Calculations on the reaction N-H* + Ru(EtCp)2 → N-Ru(EtCp)* + EtCpH (Ru(EtCp)2 = bis(ethylcyclopentadienyl)ruthenium) at a full inhibitor layer of dichlorodimethylsilane (bound by SiMe2Cl2 + H* → SiC2H6Cl* + HCl; 2.6 per nm²) on amorphous Si3N4 surface with 4.3 NH2 nm⁻² and 4.3 NH nm⁻² (1.16 nm² surface unit cell, gas-phase pressure of 10 Pa) with transition-state theory on optB88-vdW//r2SCAN+rVV10 (remark: not checked against measurements; a higher saddle may lie on the way; an unconfirmed saddle; its edge-sharing tetrahedra may be unusually reactive; one patch of a glass that a learned potential made; the slab has a lower form; with estimated vibrations) yield a kB T² d ln k/dT for the reaction from the adsorbed state at 250 °C of 3.97 eV, a lg(k/s⁻¹) for the reaction starting from the adsorbed state, 250 °C of -25.3, a log10 of the backward rate constant (s⁻¹) at 250 °C of 11.1 and a log10 of the reaction probability per surface collision at 250 °C of -34.0.
With transition-state theory on rev-vdW-DF2//r2SCAN+rVV10, we obtain for the reaction O-H* + Hf(NEtMe)4 → O-Hf(NEtMe)3* + HNEtMe (Hf(NEtMe)4 = tetrakis(ethylmethylamido)hafnium) at a full inhibitor layer of (dimethylamino)trimethylsilane (bound by SiMe3(NMe2) + H* → SiC3H9* + C2H7N; 2.8 per nm²) on non-crystalline SiO2 with 4.1 surface OH groups per square nanometer (1.45 nm² surface unit cell, gas-phase pressure of 10 Pa) (remark: not checked against measurements; an unconfirmed saddle; one patch of a glass that a learned potential made; the slab has a lower form; with estimated vibrations) a kB T² d ln k/dT for the reaction from the adsorbed state at 250 °C of 1.99 eV, a lg(k/s⁻¹) for the reaction starting from the adsorbed state, 250 °C of -10.4, a log10 of the backward rate constant (s⁻¹) at 250 °C of 8.2 and a log10 of the reaction probability per surface collision at 250 °C of -26.0.
With transition-state theory on rev-vdW-DF2//r2SCAN+rVV10, we obtain for the reaction TiCl4 → TiCl3* + Cl* at a full inhibitor layer of acetic acid (bound by AcOH → C2H3O2* + ½ H2; 5.6 per nm²), less one molecule per cell, on TiN (100), bare (1.78 nm² surface unit cell, gas-phase pressure of 10 Pa) (remark: not checked against measurements; from a constrained structure, not a true saddle; with estimated vibrations) a kB T² d ln k/dT for the reaction from the adsorbed state at 250 °C of 0.57 eV, a lg(k/s⁻¹) for the reaction starting from the adsorbed state, 250 °C of 7.6, a log10 of the backward rate constant (s⁻¹) at 250 °C of 11.1 and a log10(forward TOF / s⁻¹) at 250 °C, without the back reaction of 4.2.
Calculations on the reaction RuCp2 → C10H9Ru* + H* (by C-H scission; RuCp2 = bis(cyclopentadienyl)ruthenium) at a full inhibitor layer of aniline (bound by aniline → C6H6N* + ½ H2; 1.9 per nm²), less one molecule per cell, on bare Ru(0001) (1.57 nm² cell, gas at 10 Pa) with transition-state theory on r2SCAN+rVV10 (remark: not checked against measurements; with estimated vibrations) yield a kB T² d ln k/dT for the reaction from the adsorbed state at 250 °C of 0.79 eV, a log₁₀ of the Arrhenius prefactor for the surface reaction starting from the adsorbed state, in s⁻¹, at 250 °C of 13.1, a lg(k/s⁻¹) for the reaction starting from the adsorbed state, 250 °C of 5.5, a log10 of the backward rate constant (s⁻¹) at 250 °C of 7.7 and a log10 of the reaction probability per surface collision at 250 °C of 0.0.
Calculations on the reaction HfCl4 → HfCl3* + Cl* at a full inhibitor layer of 1-hexene (bound by BuCHCH2 → C6H11* + ½ H2; 3.4 per nm²), less one molecule per cell, on clean W(110) (1.48 nm² surface unit cell, gas-phase pressure of 10 Pa) with transition-state theory on r2SCAN+rVV10 (remark: not checked against measurements; from a constrained structure, not a true saddle; the inhibitors move aside, over an unknown barrier; the top may be a constrained point on the way into the layer; with estimated vibrations) yield a kB T² d ln k/dT for the reaction from the adsorbed state at 250 °C of 0.09 eV, a log₁₀ of the Arrhenius prefactor for the surface reaction starting from the adsorbed state, in s⁻¹, at 250 °C of 12.1, a lg(k/s⁻¹) for the reaction starting from the adsorbed state, 250 °C of 11.3, a log10 of the backward rate constant (s⁻¹) at 250 °C of 4.1 and a log10(forward TOF / s⁻¹) at 250 °C, without the back reaction of 3.8.
Calculations on the reaction [C4H9S]* + MoCl5 → Cl* + [C4H9S]MoCl4 at a full inhibitor layer of butanethiol (bound by BuSH + OH* → C4H9S* + H2O; 4.1 per nm²) on amorphous MoO3 with 4.1 OH/nm² (model of the native oxide on Mo) (1.46 nm² surface unit cell, gas-phase pressure of 10 Pa) with transition-state theory on optB88-vdW//r2SCAN+rVV10 (remark: not checked against measurements; a lower path may exist; from a constrained structure, not a true saddle; one patch of a glass that a learned potential made; with estimated vibrations) yield a kB T² d ln k/dT for the reaction from the adsorbed state at 400 °C of 1.43 eV, a lg(k/s⁻¹) for the reaction starting from the adsorbed state, 400 °C of 1.7 and a log10 of the reaction probability per surface collision at 400 °C of -8.7.
Calculations on the reaction MoO2(acac)2 → C10H13MoO6* + H* (by C-H scission; MoO2(acac)2 = bis(acetylacetonato)dioxomolybdenum) at a full inhibitor layer of acetic acid (bound by AcOH → C2H3O* + O* + ½ H2; 3.9 per nm²), less one molecule per cell, on clean Mo(110) (1.54 nm² surface unit cell, gas-phase pressure of 10 Pa) with transition-state theory on rev-vdW-DF2//r2SCAN+rVV10 (remark: not checked against measurements; with estimated vibrations) yield a kB T² d ln k/dT for the reaction from the adsorbed state at 250 °C of 1.08 eV, a lg(k/s⁻¹) for the reaction starting from the adsorbed state, 250 °C of 2.7 and a log10 of the reaction probability per surface collision at 250 °C of 0.0.
With transition-state theory on rev-vdW-DF2//r2SCAN+rVV10, we obtain for the reaction Ru(CO)3(tmm·H)* + H2 → Ru(CO)2(tmm·H)(H2)* + CO on hydroxylated monoclinic ZrO2(-111), with 4.5 bridging OH per nm², carrying the product of O-H* + Ru(tmm)(CO)3 → O-Ru(CO)3(tmm·H)* (1.33 nm² cell, gas at 10 Pa) (remark: not checked against measurements; a lower path may exist; the ligand could probably leave far faster unaided) a kB T² d ln k/dT for the reaction from the adsorbed state at 250 °C of 0.96 eV, a lg(k/s⁻¹) for the reaction starting from the adsorbed state, 250 °C of 5.0, a log10 of the backward rate constant (s⁻¹) at 250 °C of 13.0 and a log10 of the reaction probability per surface collision at 250 °C of -9.4.
With transition-state theory on r2SCAN+rVV10, we obtain for the reaction Ru(tmm)(CO)3 → C7H5O3Ru* + H* (by C-H scission; Ru(tmm)(CO)3 = tricarbonyl(trimethylenemethane)ruthenium) on clean Ir(111) (1.02 nm² surface unit cell, gas-phase pressure of 10 Pa) (remark: this method missed its lab check on sticking probabilities; the adsorbed molecule has a nearly broken bond; with estimated vibrations) a kB T² d ln k/dT for the reaction from the adsorbed state at 250 °C of 0.51 eV, a log₁₀ of the Arrhenius prefactor for the surface reaction starting from the adsorbed state, in s⁻¹, at 250 °C of 13.0 and a lg(k/s⁻¹) for the reaction starting from the adsorbed state, 250 °C of 8.0.
Calculations on the reaction [C2H5O]* + MoCl5 → Cl* + [C2H5O]MoCl4 at a full inhibitor layer of ethanol (bound by EtOH + OH* → C2H5O* + H2O; 5.6 per nm²), less one molecule per cell, on Cu2O(100) slab with 5.6 bridge-bonded OH per nm² (native Cu oxide model) (1.43 nm² surface unit cell, gas-phase pressure of 10 Pa) with transition-state theory on optB88-vdW//r2SCAN+rVV10 (remark: not checked against measurements; from a constrained structure, not a true saddle; with estimated vibrations) yield a kB T² d ln k/dT for the reaction from the adsorbed state at 400 °C of 0.69 eV, a lg(k/s⁻¹) for the reaction starting from the adsorbed state, 400 °C of 8.4 and a log10 of the reaction probability per surface collision at 400 °C of 0.0.
With transition-state theory on rev-vdW-DF2//r2SCAN+rVV10, we obtain for the reaction O-H* + MoO2Cl2 → O-MoO2Cl* + HCl on hydroxylated monoclinic HfO2(-111), with 2.3 terminal OH and 2.3 bridging OH per nm² (1.31 nm² cell, gas at 10 Pa) (remark: this method missed its lab check on sticking probabilities; a lower path may exist; with estimated vibrations) a kB T² d ln k/dT for the reaction from the adsorbed state at 250 °C of 0.42 eV, a lg(k/s⁻¹) for the reaction starting from the adsorbed state, 250 °C of 10.1, a log10 of the backward rate constant (s⁻¹) at 250 °C of 8.8 and a log10 of the reaction probability per surface collision at 250 °C of 0.0.
Calculations on the reaction MoO2Br2 → MoOBr2(H)* + O* (in which its Mo-O bond parts, with what it took from the surface in brackets) on H-capped silicon (100)-(2×1) surface, one H on each atom of the dimers (1.18 nm² surface unit cell, gas-phase pressure of 10 Pa) with transition-state theory on r2SCAN+rVV10 (remark: this method missed its lab check on sticking probabilities) yield a kB T² d ln k/dT for the reaction from the adsorbed state at 250 °C of 0.85 eV, a log₁₀ of the Arrhenius prefactor for the surface reaction starting from the adsorbed state, in s⁻¹, at 250 °C of 11.8, a lg(k/s⁻¹) for the reaction starting from the adsorbed state, 250 °C of 3.6, a log10 of the backward rate constant (s⁻¹) at 250 °C of -4.8 and a log10 of the reaction probability per surface collision at 250 °C of -9.9.